| formula | space group | system | theory | remark | result | lab value |
|---|---|---|---|---|---|---|
| Mo3B4 | Immm, orthorhombic | - | DFT-HSE06 | - | compression modulus 337 GPa | - |
| B3P2Sb | Imm2, orthorhombic | external pressure of 4 GPa | DFT-PBEsol | without LO-TO splitting | highest phonon wavenumber at q = 0 (without LO–TO splitting) 817 cm-1 | - |
| TiMoSi4 | F222, orthorhombic | - | rev-vdW-DF2 | - | DOS near EF (about ±0.2 eV) 0.351 states/eV per atom | - |
| LaAg2GaS4 | I-4, tetragonal | - | DFT-PBEsol | - | volume per atom 24.2 Å3/atom | - |
| HfPbO4 | I41md | - | DFT-PBEsol | doubtful: the cell and its end members may not have kept one structure | alloy formation enthalpy from the P42/mnm parent compounds PbO2 and HfO2 36.72 meV/atom | - |
| Ni2Co3Pd | P-6m2, hexagonal | - | LDA+SOC | - | net spin moment 1.12 μB/atom | - |
| SrCdSi | P63/mmc, hexagonal | - | DFT-HSE06 | - | compression modulus 46 GPa | - |
| CaFe2Al3 | P4/mmm, tetragonal | strained +2.25% in shear between [110] and [001] | DFT-r2SCAN | - | average distance from each atom to its closest neighbor 2.638 angstrom; shortest center-to-vertex distance in the Ca coordination polyhedron 3.108 angstrom; longest Ca bond length in the first coordination shell 3.253 angstrom | - |
| ScGa2AlN4 | P-4m2 | -3% biaxial strain in the (110) plane, other dimensions held | MACE-MPA-0 (machine-learned potential) | - | energy relative to the unstrained structure 24.23 meV/atom; half-trace of the in-plane stress tensor (compression negative) -11.64 GPa | - |
| LaY5Mo2O12 | P1, triclinic | - | DFT-r2SCAN | doubtful | orientationally averaged effective hole mass (harmonic average) 4.498 mₑ | - |
| AgCu2VSe4 | P-42m, tetragonal | - | DFT-PBEsol | - | elastic stiffness coefficient c13 17.44 GPa; elastic stiffness coefficient c33 63.91 GPa; elastic stiffness coefficient c44 11.72 GPa; Poisson's ratio (Voigt–Reuss–Hill average) 0.286; isotropic aggregate VP 3.277 km/s; shear sound speed (polycrystalline) 1.795 km/s | - |
| Sc2Ge2Se7 | C2/m, monoclinic | - | DFT-r2SCAN | - | DOS near EF (about ±0.4 eV) 0.166 states/eV per atom | - |
| Ta2VIr3Rh3Zn3 | Imm2 | - | MACE-MPA-0 (machine-learned potential) | - | Voigt–Reuss–Hill shear modulus 92.66 GPa; VRH Young's modulus 246.9 GPa; maximum zone-centre vibrational frequency of the computational cell 214.3 cm-1; alloy formation enthalpy from the I-4m2 parent compounds TaIrRhZn and VIrRhZn 4.101 meV/atom; Poisson's ratio (Voigt–Reuss–Hill average) 0.332; isotropic aggregate VP 5.099 km/s | - |
| Al2O3 | P63/mmc | at 12 GPa | DFT-r2SCAN | - | lowest Γ-point phonon frequency excluding acoustic modes (imaginary reported as negative) 160.3 cm-1; directionally averaged lattice thermal conductivity κL at 300 K 26.86 W/m-K; 300 K lattice thermal conductivity (LTC) transverse to the c axis 26.51 W/m-K; lattice thermal conductivity in the c direction at 300 K 27.59 W/m-K; directionally averaged lattice thermal conductivity at 300 K without isotope scattering 26.89 W/m-K | Al2O3 (corundum, R-3c) at ambient pressure: thermal conductivity 0.3 W/(cm K) (in the basal plane, 298 K), thermal conductivity 0.33 W/(cm K) (along c, 298 K); Al2O3 (sapphire (α), R-3c) at ambient pressure: thermal conductivity 30 W/(m K) (300 K) |
| V2TaSn | Cmcm, orthorhombic | (001) plane strained biaxially by -0.75% | DFT-HSE06 | without LO-TO splitting | highest phonon wavenumber at q = 0 (without LO–TO splitting) 298 cm-1 | - |
| Li2GaO2F | P-3m1 | on the lattice of Li2AlO2F | DFT-r2SCAN | - | average distance from each atom to its closest neighbor 1.959 angstrom; ⟨dNN⟩ (Ga site, 6-fold coordination) 1.960 angstrom | - |
| BaZnSi3 | I4mm, tetragonal | - | MS-PBEl | - | volume per atom 20.5 Å3/atom | - |
| SnGeSSe | R3m, rhombohedral | external pressure of 1 GPa | DFT-r2SCAN | - | volume per atom 23.8 Å3/atom | - |
| Be2Ta | P6/mmm, hexagonal | cell parameters taken from Be2Zr | DFT-HSE06 | - | DOS near EF (about ±0.2 eV) 0.305 states/eV per atom; mean Fermi velocity ⟨vF⟩ 6.231 10⁵ m/s | - |
| TaPt2Ni | I-4m2, tetragonal | - | PBEsol+DMFT | - | maximum dynamically screened moment of a d shell in the paramagnetic state 0.047 μB; maximum equal-time d-shell moment 1.028 μB; QP mass enhancement 1.110 | - |
| Sr2NbO4 | I4/mmm, tetragonal | uniaxial strain ∥ [110]: -1% | HSEsol | without LO-TO splitting | highest phonon wavenumber at q = 0 (without LO–TO splitting) 650 cm-1 | - |
| PdTaNbS4Se2 | Cm, monoclinic | - | SCAN+rVV10 | - | volume per atom 20.3 Å3/atom | - |
| MgCdZnTeO6 | R3, rhombohedral | - | DFT-HSE06 | - | calculated Eg 3.57 eV | - |
| half-Heusler HfRhSb | F-43m | - | DFT (LDA) | - | lowest Γ-point phonon frequency excluding acoustic modes (imaginary reported as negative) 165.6 cm-1; mean high-frequency relative permittivity 15.56; direction-averaged n(0) 3.945; Δn (ne − no) 0.000 | - |
| Eu2FeH6 | Fm-3m, cubic | (001) plane strained biaxially by +1% | PBEsol+U | - | volume per atom 10.8 Å3/atom | - |
| Ta3Ga | Pm-3n, cubic | - | SCAN | - | ΔEf -0.15 eV atom⁻¹ | - |
| Ti2GaC | R3m, rhombohedral | - | DFT (LDA) | - | volume per atom 13.0 Å3/atom | - |
| In2GaBP3Sb | Amm2, orthorhombic | - | TM | doubtful: the cell isn't fully relaxed | orientationally averaged effective hole mass (harmonic average) 0.173 mₑ; alloy formation enthalpy from the Amm2 parent compounds In3BP3Sb and Ga3BP3Sb 28.88 meV/atom | - |
| NiZn2Si | I4/mmm, tetragonal | cell parameters taken from NiCu2Si | DFT-r2SCAN | - | net spin moment 0.00 μB/atom | - |
| Pt3TeSSe4 | P3m1, trigonal | (0001) plane strained biaxially by +1% | r2SCAN+D3(BJ) | - | cell parameter a 3.791 angstrom; lattice parameter c 15.26 angstrom; density 9.271 g/cm3; average distance from each atom to its closest neighbor 2.528 angstrom; shortest center-to-vertex distance in the S coordination polyhedron 2.486 angstrom; longest S bond length in the first coordination shell 2.486 angstrom | - |
| Be2Cd3STe4 | Imm2 | - | DFT-HSE06 | - | average Cd nearest-neighbor distance 2.737 angstrom | - |
| In2Ga3As4Sb | R3m | -1% biaxial strain in the (0001) plane | DFT-r2SCAN | - | lowest Γ-point phonon frequency excluding acoustic modes (imaginary reported as negative) 29.24 cm-1 | - |